Simulation summary

Within r²SCAN+rVV10, the K$_2$SnSe$_3$(101) surface in P-1, No. 2 is found to have a surface energy σ of 0.22 J/m2.

the K$_4$BeAs$_2$(10-17) surface in R-3m, No. 166 was studied in r2SCAN, where its surface energy σ equals 0.29 J/m2.

Within r2SCAN, the (13-1) surface of CuGe2As3 in Cc is found to have a surface energy σ of 0.71 J/m2.

the La$_2$CdO$_4$(100) surface in Fd-3m, No. 227 was studied in r2SCAN (remark: may be polar), where its surface energy σ equals 0.89 J/m2.

the NiIn$_2$GeO$_6$(101) surface in P2$_1$/c, No. 14 was studied in r²SCAN+U, where its surface energy σ equals 1.42 J/m2.

the Ca$_4$Rh$_3$(11-1) surface in C2/c, No. 15 was studied in r2SCAN, where its surface energy σ equals 0.79 J/m2.

Within r2SCAN, the (010) surface of Th3Si2S in Immm is found to have a surface energy σ of 0.95 J/m2.

Within r2SCAN, the YMoC$_2$(102) surface in Pnma, No. 62 is found to have a surface energy σ of 1.80 J/m2.

Within r2SCAN, the (105) surface of YRhGa3Ge in I4/mmm (remark: perhaps lowered by a distortion) is found to have a surface energy σ of 0.76 J/m2.

the Fe$_3$Ir(110) surface in P4/mmm, No. 123 was studied in r2SCAN, where its surface energy σ equals 2.76 J/m2.

the U$_3$Ni$_3$Sn$_4$(111) surface in I-43d, No. 220 was studied in r2SCAN, where its surface energy σ equals 1.32 J/m2.

Within r²SCAN+rVV10, the LuWN$_2$(112) surface in Pnma, No. 62 is found to have a surface energy σ of 2.42 J/m2.

Within r2SCAN, the Sr$_2$PbO$_4$(011) surface in Pbam, No. 55 is found to have a surface energy σ of 0.97 J/m2.

the Ga$_5$As$_3$S$_3$(132) surface in Pmm2, No. 25 was studied in r²SCAN+rVV10, where its surface energy σ equals 0.76 J/m2.

Within r2SCAN, the Ti$_4$Cd$_3$(105) surface in I4/mmm, No. 139 is found to have a surface energy σ of 1.56 J/m2.

The (201) surface of HfTi3N4 in Cmmm was studied in r2SCAN, where its surface energy σ equals 1.50 J/m2.

Within r2SCAN, the (101) surface of cementite (Fe3C) in Pnma is found to have a surface energy σ of 2.30 J/m2.

Within r2SCAN, the Hf$_3$ZrO(110) surface in Cm, No. 8 is found to have a surface energy σ of 2.10 J/m2.

the Ti$_2$Si(211) surface in I4/mcm, No. 140 was studied in r2SCAN, where its surface energy σ equals 2.30 J/m2.

Within r2SCAN, the C15 TaV$_2$(111) surface in Fd-3m, No. 227 is found to have a surface energy σ of 2.92 J/m2.

The (112) surface of Li2SrAg2 in I4/mmm was studied in r2SCAN, where its surface energy σ equals 0.55 J/m2.

Within r2SCAN, the Pr$_3$Sn$_5$(001) surface in Cmcm, No. 63 is found to have a surface energy σ of 0.67 J/m2.

Within r2SCAN, the YHfCoAs$_2$(0001) surface in P6$_3$mc, No. 186 (spin-unpolarized) (remark: may be polar) is found to have a surface energy σ of 1.69 J/m2.

Within r2SCAN, the (061) surface of SrCa2Zn2 in Cmmm is found to have a surface energy σ of 0.58 J/m2.

the Ge$_4$TeS$_3$(-112) surface in P-1, No. 2 was studied in r²SCAN+rVV10, where its surface energy σ equals 0.29 J/m2.

the Pd$_8$Ge$_2$Si(401) surface in C2/m, No. 12 was studied in r2SCAN, where its surface energy σ equals 1.42 J/m2.

Within r2SCAN, the (110) surface of NaInTe2 in I4/mcm is found to have a surface energy σ of 0.15 J/m2.

Within r2SCAN, the Ni$_4$GaGe$_3$(120) surface in Pmc2$_1$, No. 26 (spin-unpolarized) is found to have a surface energy σ of 1.28 J/m2.

the Mn$_5$Ge$_3$(0001) surface in P6$_3$/mcm, No. 193 was studied in r2SCAN, where its surface energy σ equals 1.11 J/m2.

the Mn$_3$Si$_2$Se$_6$(10-10) surface in P-31c, No. 163 was studied in r2SCAN, where its surface energy σ equals 0.41 J/m2.

Within r2SCAN, the ReSi(100) surface in P2$_1$3, No. 198 is found to have a surface energy σ of 2.58 J/m2.

The (210) surface of Tm2CdGe2 in P4/mbm was studied in r2SCAN, where its surface energy σ equals 1.20 J/m2.